Relaxed structures from a DFT study of Sn on Ga's site at the Ga core of the Lomer edge dislocation in GaAs (F-43m)

They can include metastable forms and reference structures, such as a clean host or a free molecule. Learned potentials proposed many of the starting structures, and made any amorphous part.

The defect in the dipole's cell (As280Ga279Sn, charge +1), relaxed in r2SCAN:
560
Lattice="19.9079 -20.1493 -2.0116 19.9108 20.1493 1.9971 0 0 16.0337" pbc="T T T"
Ga 19.948 -18.003 -0.007
As 22.042 -16.564 -0.008
As 18.073 -16.511 -0.008
Ga 20.442 -12.25 -0.007
Ga 24.434 -12.282 -0.009
Ga 16.547 -12.143 -0.006
Ga 12.632 -11.98 -0.005
As 26.513 -10.883 -0.01
As 18.534 -10.755 -0.006
As 22.455 -10.813 -0.009
As 10.616 -10.675 -0.003
As 14.64 -10.68 -0.005
Ga 8.623 -6.687 0.001
Ga 12.602 -6.682 -0.004
Ga 16.508 -6.571 -0.003
Ga 20.376 -6.48 -0.007
Ga 24.383 -6.47 -0.01
Ga 28.471 -6.377 -0.011
Ga 32.582 -6.376 -0.012
As 10.61 -5.38 0.011
As 6.72 -5.233 0.004
As 14.51 -5.232 0.002
As 18.361 -5.041 -0.004
As 22.323 -5.029 -0.008
As 26.36 -4.975 -0.01
As 34.692 -4.974 -0.012
As 30.526 -4.853 -0.011
Ga 9.388 -1.221 0.014
Ga 11.821 -1.206 0.043
Ga 5.538 -0.824 0.002
Ga 15.688 -0.817 0.001
Ga 1.533 -0.744 0
Ga 19.7 -0.743 -0.006
Ga 23.733 -0.699 -0.009
Ga 37.32 -0.698 -0.014
Ga 27.822 -0.62 -0.01
Ga 33.231 -0.62 -0.012
As 19.552 -19.403 1.997
Ga 18.292 -15.096 1.997
Ga 22.258 -15.14 1.996
As 20.329 -13.673 1.996
As 24.347 -13.736 1.995
As 16.477 -13.519 1.998
Ga 18.535 -9.363 1.999
Ga 22.459 -9.368 1.995
Ga 26.503 -9.392 1.994
Ga 30.526 -9.398 1.993
Ga 10.616 -9.334 2.001
Ga 14.63 -9.336 1.999
As 8.603 -8.024 2.005
As 12.626 -8.019 2.001
As 16.581 -7.936 2.001
As 20.474 -7.901 1.997
As 24.467 -7.929 1.995
As 28.513 -7.874 1.994
Ga 10.613 -4.03 2.005
Ga 6.837 -3.863 2.003
Ga 14.394 -3.859 2.001
Ga 18.168 -3.626 1.998
Ga 22.137 -3.597 1.996
Ga 26.225 -3.519 1.994
Ga 34.828 -3.519 1.992
Ga 30.527 -3.36 1.993
As 8.788 -2.515 2.004
As 12.439 -2.516 2.012
As 5.114 -2.215 2.005
As 16.116 -2.212 2
As 20.053 -2.148 1.998
As 24.062 -2.117 1.996
As 36.989 -2.117 1.991
As 28.225 -2.022 1.994
As 32.827 -2.022 1.992
Ga 8.181 1.918 2.007
Ga 13.048 1.924 2.005
Ga 4.051 2.1 2.005
Ga 17.182 2.103 1.999
Ga 21.194 2.146 1.996
Ga 25.131 2.205 1.996
Ga 35.923 2.206 1.99
Ga 28.793 2.682 1.993
Ga 32.26 2.682 1.992
As 10.616 3.112 2.001
As 6.239 3.471 2.002
As 14.994 3.473 2
As 19.099 3.586 1.998
As 23.07 3.637 1.996
As 26.771 3.933 1.994
As 34.282 3.933 1.992
As 30.527 4.278 1.993
Ga 8.602 7.724 2.002
Ga 12.634 7.726 2.001
Ga 16.711 7.871 2
Ga 20.702 7.9 1.997
Ga 24.595 8.006 1.995
Ga 28.511 8.169 1.994
As 10.617 9.247 2.001
As 14.631 9.269 2
As 18.69 9.338 1.999
As 22.61 9.395 1.996
As 26.503 9.469 1.995
Ga 24.634 13.579 1.997
Ga 16.762 13.681 1.999
Ga 20.768 13.671 1.997
As 18.82 15.122 1.998
As 22.781 15.109 1.998
Ga 19.948 -18.003 4.001
As 22.042 -16.564 4
As 18.072 -16.511 4.001
Ga 20.442 -12.251 4
Ga 24.434 -12.282 3.998
Ga 16.547 -12.143 4.002
Ga 12.632 -11.98 4.003
As 26.513 -10.883 3.998
As 18.534 -10.756 4.002
As 22.455 -10.813 3.999
As 10.616 -10.675 4.004
As 14.64 -10.681 4.003
Ga 8.629 -6.678 4.005
Ga 12.6 -6.675 4.003
Ga 16.501 -6.564 4.002
Ga 20.373 -6.477 4
Ga 24.382 -6.469 3.999
Ga 28.471 -6.376 3.998
Ga 32.582 -6.376 3.997
As 10.613 -5.367 4.004
As 6.725 -5.225 4.005
As 14.504 -5.223 4.003
As 18.358 -5.038 4.001
As 22.322 -5.028 4
As 26.359 -4.974 3.998
As 34.693 -4.974 3.996
As 30.526 -4.853 3.997
Ga 9.395 -1.231 4.004
Ga 11.829 -1.228 4.004
Ga 5.546 -0.82 4.007
Ga 15.681 -0.815 4.002
Ga 1.536 -0.743 4.008
Ga 19.696 -0.741 4.001
Ga 23.731 -0.698 4
Ga 37.321 -0.698 3.995
Ga 27.821 -0.62 3.998
Ga 33.231 -0.62 3.996
As 7.746 0.532 4.006
As 13.482 0.534 4.003
As 3.673 0.696 4.008
As 17.557 0.698 4.001
As 21.589 0.746 4
As 25.625 0.818 4
As 35.428 0.819 3.994
As 29.283 1.345 3.998
As 31.77 1.345 3.997
Ga 10.617 4.643 4.004
Ga 6.403 4.915 4.006
Ga 14.831 4.917 4.003
Ga 18.885 5.011 4.001
Ga 22.851 5.053 4
Ga 26.68 5.305 3.998
Ga 34.373 5.306 3.996
Ga 30.527 5.577 3.997
As 8.582 6.217 4.005
As 12.652 6.218 4.004
As 16.796 6.415 4.002
As 20.814 6.477 4.001
As 24.665 6.629 3.998
As 28.517 6.836 3.998
As 32.536 6.837 3.996
Ga 14.641 10.759 4.003
Ga 18.686 10.784 4.002
Ga 22.608 10.787 4.001
Ga 26.51 10.811 4
As 16.677 12.221 4.003
As 20.669 12.249 4.001
As 24.561 12.213 4.001
As 12.631 12.276 4.004
Ga 22.974 16.522 4.001
Ga 19.008 16.553 4.002
As 21.089 18.001 4.001
As 19.551 -19.403 6.005
Ga 18.292 -15.096 6.005
Ga 22.258 -15.14 6.003
As 20.329 -13.672 6.004
As 24.346 -13.735 6.003
As 16.477 -13.519 6.007
Ga 18.535 -9.363 6.005
Ga 22.459 -9.368 6.003
Ga 26.503 -9.392 6.002
Ga 30.526 -9.398 6.001
Ga 10.616 -9.334 6.008
Ga 14.63 -9.336 6.006
As 8.603 -8.024 6.005
As 12.626 -8.019 6.005
As 16.581 -7.936 6.004
As 20.474 -7.901 6.004
As 24.467 -7.929 6.003
As 28.513 -7.874 6.002
Ga 10.612 -4.03 6.003
Ga 6.837 -3.863 6.008
Ga 14.394 -3.86 6.006
Ga 18.168 -3.626 6.004
Ga 22.137 -3.597 6.004
Ga 26.225 -3.52 6.002
Ga 34.828 -3.519 6
Ga 30.527 -3.36 6.001
As 8.788 -2.515 6.004
As 12.439 -2.516 5.997
As 5.114 -2.215 6.009
As 16.116 -2.212 6.003
As 20.053 -2.148 6.004
As 24.062 -2.117 6.004
As 36.989 -2.117 5.999
As 28.225 -2.022 6.002
As 32.827 -2.022 6
Ga 8.181 1.918 6.005
Ga 13.048 1.924 6.001
Ga 4.051 2.1 6.011
Ga 17.182 2.104 6.003
Ga 21.194 2.147 6.004
Ga 25.131 2.205 6.004
Ga 35.923 2.206 5.998
Ga 28.793 2.682 6.002
Ga 32.26 2.682 6.001
As 10.616 3.112 6.007
As 6.239 3.471 6.009
As 14.994 3.473 6.006
As 19.099 3.586 6.005
As 23.07 3.637 6.005
As 26.771 3.933 6.002
As 34.282 3.934 6
As 30.526 4.279 6.001
Ga 8.602 7.724 6.008
Ga 12.634 7.726 6.006
Ga 16.711 7.871 6.004
Ga 20.701 7.899 6.004
Ga 24.594 8.004 6.003
Ga 28.511 8.169 6.002
As 10.617 9.247 6.008
As 14.631 9.268 6.007
As 18.689 9.338 6.006
As 22.609 9.394 6.004
As 26.501 9.466 6.003
Ga 24.64 13.584 6.003
Ga 16.763 13.681 6.007
Ga 20.77 13.672 6.006
As 18.821 15.122 6.006
As 22.783 15.11 6.005
Ga 19.947 -18.003 8.009
As 22.041 -16.563 8.008
As 18.072 -16.511 8.009
Ga 20.442 -12.25 8.009
Ga 24.434 -12.282 8.007
Ga 16.547 -12.143 8.01
Ga 12.632 -11.98 8.012
As 26.513 -10.883 8.006
As 18.534 -10.755 8.009
As 22.455 -10.813 8.007
As 10.616 -10.675 8.012
As 14.64 -10.68 8.01
Ga 8.623 -6.688 8.009
Ga 12.602 -6.682 8.01
Ga 16.508 -6.571 8.008
Ga 20.376 -6.48 8.008
Ga 24.383 -6.47 8.007
Ga 28.471 -6.377 8.006
Ga 32.582 -6.376 8.005
As 10.61 -5.38 7.997
As 6.72 -5.233 8.006
As 14.51 -5.232 8.005
As 18.361 -5.041 8.006
As 22.323 -5.029 8.007
As 26.36 -4.975 8.006
As 34.692 -4.974 8.004
As 30.526 -4.853 8.005
Ga 9.388 -1.221 7.994
Ga 11.821 -1.207 7.965
Ga 5.538 -0.824 8.011
Ga 15.688 -0.817 8.002
Ga 1.533 -0.744 8.015
Ga 19.7 -0.743 8.008
Ga 23.733 -0.699 8.008
Ga 37.32 -0.698 8.003
Ga 27.822 -0.62 8.006
Ga 33.231 -0.62 8.004
As 7.737 0.534 8.009
As 13.487 0.538 8.006
As 3.67 0.697 8.015
As 17.561 0.699 8.007
As 21.59 0.746 8.008
As 25.625 0.818 8.008
As 35.428 0.819 8.003
As 29.284 1.345 8.006
As 31.77 1.346 8.005
Ga 10.618 4.646 8.005
Ga 6.403 4.916 8.012
Ga 14.835 4.926 8.002
Ga 18.886 5.011 8.008
Ga 22.852 5.053 8.009
Ga 26.68 5.305 8.007
Ga 34.373 5.306 8.004
Ga 30.527 5.577 8.006
As 8.582 6.218 8.013
As 12.653 6.22 8.011
As 16.799 6.419 8.008
As 20.815 6.477 8.009
As 24.665 6.63 8.008
As 28.517 6.837 8.006
As 32.536 6.837 8.005
Ga 14.641 10.759 8.011
Ga 18.685 10.782 8.01
Ga 22.608 10.787 8.007
Ga 26.51 10.81 8.006
As 16.677 12.221 8.011
As 20.669 12.249 8.009
As 24.561 12.213 8.005
As 12.631 12.276 8.012
Ga 22.974 16.522 8.008
Ga 19.007 16.553 8.01
As 21.089 18.001 8.009
As 12.452 -2.573 9.916
As 19.545 -19.402 10.014
Ga 18.292 -15.096 10.013
Ga 22.258 -15.14 10.013
As 20.329 -13.672 10.013
As 24.347 -13.736 10.011
As 16.477 -13.519 10.015
Ga 18.536 -9.364 10.014
Ga 22.46 -9.368 10.012
Ga 26.504 -9.393 10.011
Ga 30.526 -9.398 10.01
Ga 10.615 -9.336 10.016
Ga 14.631 -9.338 10.015
As 8.605 -8.021 10.017
As 12.626 -8.022 10.014
As 16.582 -7.937 10.013
As 20.475 -7.902 10.012
As 24.467 -7.93 10.011
As 28.513 -7.874 10.01
Ga 10.602 -4.067 10.005
Ga 6.816 -3.881 10.012
Ga 14.435 -3.888 10.017
Ga 18.181 -3.635 10.011
Ga 22.141 -3.599 10.012
Ga 26.227 -3.52 10.01
Ga 34.828 -3.52 10.009
Ga 30.527 -3.36 10.01
As 8.782 -2.544 9.976
As 5.109 -2.217 10.016
As 16.129 -2.216 10.004
As 20.059 -2.149 10.012
As 24.065 -2.118 10.012
As 36.988 -2.117 10.007
As 28.226 -2.023 10.01
As 32.827 -2.022 10.009
Ga 8.178 1.92 10.003
Ga 13.047 1.957 9.98
Ga 4.048 2.1 10.018
Ga 17.187 2.104 10.008
Ga 21.196 2.146 10.012
Ga 25.132 2.205 10.012
Ga 35.922 2.206 10.007
Ga 28.794 2.682 10.01
Ga 32.26 2.682 10.009
As 10.616 3.118 10.015
As 6.237 3.474 10.017
As 15.003 3.486 10.009
As 19.103 3.589 10.013
As 23.071 3.638 10.013
As 26.771 3.933 10.011
As 34.282 3.934 10.009
As 30.527 4.279 10.01
Ga 8.603 7.724 10.017
Ga 12.634 7.726 10.015
Ga 16.71 7.87 10.014
Ga 20.702 7.9 10.013
Ga 24.595 8.006 10.012
Ga 28.511 8.169 10.01
As 10.618 9.247 10.017
As 14.631 9.268 10.016
As 18.689 9.338 10.015
As 22.61 9.395 10.012
As 26.503 9.469 10.011
Ga 24.634 13.579 10.009
Ga 16.762 13.681 10.015
Ga 20.768 13.671 10.013
As 18.82 15.121 10.014
As 22.781 15.109 10.011
Ga 19.947 -18.003 12.018
As 22.041 -16.562 12.017
As 18.072 -16.511 12.018
Ga 20.443 -12.25 12.017
Ga 24.434 -12.282 12.016
Ga 16.548 -12.144 12.019
Ga 12.632 -11.98 12.02
As 26.513 -10.883 12.015
As 18.534 -10.755 12.019
As 22.455 -10.813 12.016
As 10.616 -10.675 12.021
As 14.64 -10.68 12.019
Ga 8.626 -6.684 12.022
Ga 12.601 -6.689 12.02
Ga 16.512 -6.575 12.019
Ga 20.378 -6.481 12.017
Ga 24.384 -6.47 12.015
Ga 28.471 -6.377 12.014
Ga 32.582 -6.377 12.014
As 10.617 -5.373 12.021
As 6.723 -5.23 12.022
As 14.509 -5.239 12.02
As 18.363 -5.042 12.018
As 22.324 -5.029 12.017
As 26.36 -4.975 12.015
As 34.692 -4.974 12.013
As 30.526 -4.853 12.014
Ga 9.167 -1.309 12.021
Sn 11.798 -1.198 12.021
Ga 5.506 -0.828 12.023
Ga 15.751 -0.844 12.019
Ga 1.523 -0.746 12.025
Ga 19.714 -0.746 12.018
Ga 23.738 -0.7 12.016
Ga 37.317 -0.699 12.012
Ga 27.824 -0.621 12.015
Ga 33.23 -0.62 12.013
As 7.692 0.567 12.023
As 13.603 0.634 12.019
As 3.653 0.702 12.024
As 17.583 0.708 12.018
As 21.598 0.748 12.017
As 25.628 0.818 12.017
As 35.426 0.819 12.011
As 29.284 1.345 12.014
As 31.77 1.346 12.013
Ga 10.62 4.648 12.021
Ga 6.404 4.916 12.023
Ga 14.831 4.923 12.02
Ga 18.886 5.011 12.018
Ga 22.852 5.053 12.017
Ga 26.68 5.305 12.015
Ga 34.373 5.306 12.013
Ga 30.527 5.577 12.014
As 8.583 6.218 12.022
As 12.653 6.221 12.021
As 16.797 6.416 12.019
As 20.815 6.477 12.018
As 24.666 6.63 12.016
As 28.517 6.837 12.015
As 32.537 6.837 12.013
Ga 14.641 10.758 12.02
Ga 18.685 10.782 12.019
Ga 22.608 10.787 12.017
Ga 26.511 10.812 12.016
As 16.677 12.221 12.02
As 20.669 12.248 12.018
As 24.561 12.214 12.015
As 12.631 12.276 12.021
Ga 22.969 16.518 12.016
Ga 19.005 16.551 12.018
As 21.087 18 12.017
As 19.551 -19.403 14.022
Ga 18.292 -15.096 14.022
Ga 22.258 -15.14 14.022
As 20.329 -13.672 14.022
As 24.346 -13.735 14.02
As 16.477 -13.519 14.024
Ga 18.536 -9.364 14.023
Ga 22.46 -9.368 14.02
Ga 26.504 -9.393 14.019
Ga 30.526 -9.398 14.019
Ga 10.615 -9.336 14.026
Ga 14.631 -9.338 14.024
As 8.605 -8.021 14.026
As 12.626 -8.022 14.026
As 16.582 -7.937 14.025
As 20.475 -7.902 14.022
As 24.467 -7.929 14.02
As 28.513 -7.874 14.019
Ga 10.602 -4.067 14.037
Ga 6.816 -3.881 14.032
Ga 14.435 -3.888 14.023
Ga 18.181 -3.635 14.024
Ga 22.141 -3.599 14.021
Ga 26.227 -3.52 14.019
Ga 34.828 -3.52 14.017
Ga 30.527 -3.36 14.018
As 5.109 -2.217 14.031
As 16.13 -2.216 14.033
As 20.059 -2.149 14.023
As 24.065 -2.118 14.021
As 36.988 -2.117 14.016
As 28.226 -2.023 14.019
As 32.827 -2.022 14.017
Ga 8.178 1.921 14.042
Ga 4.048 2.1 14.031
Ga 17.187 2.104 14.028
Ga 21.197 2.146 14.022
Ga 25.132 2.205 14.021
Ga 35.922 2.206 14.015
Ga 28.794 2.682 14.019
Ga 32.26 2.682 14.018
As 10.616 3.118 14.027
As 6.237 3.474 14.028
As 15.003 3.486 14.03
As 19.103 3.589 14.023
As 23.071 3.638 14.022
As 26.771 3.933 14.019
As 34.282 3.934 14.017
As 30.527 4.279 14.018
Ga 8.603 7.724 14.027
Ga 12.634 7.726 14.026
Ga 16.71 7.87 14.024
Ga 20.702 7.9 14.022
Ga 24.595 8.005 14.02
Ga 28.511 8.169 14.019
As 10.618 9.247 14.026
As 14.631 9.268 14.025
As 18.689 9.337 14.023
As 22.609 9.395 14.021
As 26.503 9.468 14.02
Ga 24.635 13.579 14.02
Ga 16.762 13.68 14.024
Ga 20.768 13.67 14.022
As 18.82 15.121 14.023
As 22.781 15.108 14.021
As 12.452 -2.573 14.127
As 8.782 -2.544 14.065
Ga 13.047 1.956 14.059
As 7.737 0.534 16.036
As 13.487 0.538 16.032
As 3.67 0.697 16.034
As 17.561 0.699 16.028
As 21.59 0.746 16.026
As 25.625 0.818 16.025
As 35.428 0.819 16.02
As 29.284 1.344 16.023
As 31.77 1.346 16.022
Ga 10.618 4.646 16.037
Ga 6.403 4.916 16.034
Ga 14.835 4.926 16.036
Ga 18.886 5.012 16.028
Ga 22.852 5.053 16.026
Ga 26.68 5.305 16.024
Ga 34.373 5.306 16.021
Ga 30.527 5.577 16.022
As 8.582 6.218 16.031
As 12.653 6.22 16.03
As 16.799 6.419 16.03
As 20.815 6.478 16.027
As 24.666 6.63 16.024
As 28.517 6.837 16.023
As 32.537 6.837 16.022
Ga 14.641 10.759 16.029
Ga 18.685 10.782 16.028
Ga 22.608 10.787 16.025
Ga 26.511 10.812 16.024
As 16.677 12.221 16.028
As 20.669 12.249 16.027
As 24.561 12.214 16.025
As 12.631 12.276 16.029
Ga 22.969 16.518 16.027
Ga 19.005 16.551 16.027
As 21.087 18 16.027
